crystal & space group & system & theory & remark & result \\
\hline
trigonal Cd$_2$Hg$_2$Se$_3$Te & P3m1, no. 156 & - & DFT (LDA) & - & formation energy -0.33 eV per atom \\
rhombohedral CdHg$_2$Zn$_2$Te$_5$ & R3m, no. 160 & - & hybrid DFT (HSE06) & - & computed smallest direct gap 0.745 eV \\
cubic Ra$_2$ZnTeO$_6$ & Fm$\bar{3}$m, no. 225 & - & DFT (LDA) & - & Poisson's ratio (Hill average) 0.340 \\
FeRu3Cu2Al6 & I4mm & - & DFT (PBEsol) & - & formation energy -0.50 eV per atom \\
CaSc2Ir3 & P4/mmm & - & DFT (r2SCAN) & - & volume 17.5 Å³ per atom \\
Rb2PoI6 & I4/m & - & DFT (r2SCAN) & - & volume 46.1 Å³ per atom \\
trigonal Hf$_3$TiBi$_2$P$_2$ & P3m1, no. 156 & - & DFT (PBEsol) & - & bulk modulus 120 GPa \\
trigonal PtPd$_2$ & P$\bar{3}$m1, no. 164 & +1% (0001) biaxial strain & hybrid DFT (HSE06) & - & density of states within about 0.2 eV of the Fermi level 1.246 states/eV per atom; mean Fermi velocity 3.943 10⁵ m/s; energy relative to the unstrained cell 1.864 meV/atom; mean in-plane stress, positive in tension 2.420 GPa \\
rhombohedral MgHgS$_2$ & R3m, no. 160 & - & DFT (PBEsol) & doubtful & mean electronic relative permittivity 6.986; mean lattice thermal conductivity at 300 K 3.686 W/(m K); lattice thermal conductivity across the c axis at 300 K 4.505 W/(m K); lattice thermal conductivity along the c axis at 300 K 2.049 W/(m K); mean lattice thermal conductivity at 300 K with a single isotope of each element 3.737 W/(m K); long-wavelength refractive index (mean over directions) 2.643 \\
PtN2O2 & R-3m & - & MS2 & doubtful: it includes the strain energy of another functional's geometry & formation energy -0.32 eV per atom \\
Mn3Pt & P63/mmc & - & WC & - & density of states within about 0.2 eV of the Fermi level 0.543 states/eV per atom \\
monoclinic Sc$_2$TiIr$_3$ & P2/m, no. 10 & - & hybrid DFT (HSE06) & - & computed band gap 0.00 eV \\
MnV2S4 & P-1 & - & DFT (r2SCAN) & not the ground state & magnetic moment 0.00 μB per atom \\
monoclinic YSeO$_3$F & P2$_1$/m, no. 11 & -1.5% strain applied along the [100] axis & DFT (r2SCAN) & - & lowest optical phonon at the zone centre (negative if imaginary) 49.42 cm⁻¹; mean electronic relative permittivity 2.822; long-wavelength refractive index (mean over directions) 1.680 \\
rhombohedral ScIn$_2$YN$_4$ & R3m, no. 160 & - & DFT (LDA) & - & formation energy -1.31 eV per atom \\
monoclinic SnCdS$_2$ & C2, no. 5 & cell parameters taken from SnHgS$_2$ & WC & - & computed band gap 0.43 eV \\
monoclinic GaAlP$_2$ & Cm, no. 8 & cell parameters taken from GaAlAs$_2$ & DFT (r2SCAN) & - & lowest optical phonon at the zone centre (negative if imaginary) 94.40 cm⁻¹; mean electronic relative permittivity 8.707; long-wavelength refractive index (mean over directions) 2.951 \\
tetragonal Al$_5$P$_2$AsBi$_2$ & I$\bar{4}$m2, no. 119 & cell parameters taken from Al$_5$P$_2$AsSb$_2$ & HISS & - & computed smallest direct gap 1.148 eV \\
rhombohedral MgCd$_3$Ge$_2$O$_8$ & R$\bar{3}$m, no. 166 & - & DFT (PBEsol) & - & bulk modulus 156 GPa \\
TaWMo2 & Cmmm & - & DFT (r2SCAN) & - & lattice constant a 3.187 Å; lattice constant b 4.537 Å; lattice constant c 8.975 Å; density 14.25 g/cm³; mean distance to the nearest neighbour 2.728 Å \\
Sr2AlO3H & I4mm & -3% biaxial strain in the (110) plane & DFT (r2SCAN) & - & lowest optical phonon at the zone centre (negative if imaginary) 132.5 cm⁻¹; mean electronic relative permittivity 3.579; long-wavelength refractive index (mean over directions) 1.892 \\
BaIr & R-3m & at 4 GPa & DFT (r2SCAN) & doubtful & change in volume -25.42 % \\
trigonal Al$_3$N$_2$P & P3m1, no. 156 & - & DFT (PBEsol) & - & elastic constant C33 314.0 GPa; elastic constant C44 47.65 GPa; Poisson's ratio (Hill average) 0.301; Vickers hardness (empirical estimate) 8.965 GPa; longitudinal speed of sound in a polycrystal 8.436 km/s; transverse speed of sound in a polycrystal 4.497 km/s \\
monoclinic La$_3$NOS$_2$ & C2/m, no. 12 & - & PBE0 & - & computed band gap 3.64 eV \\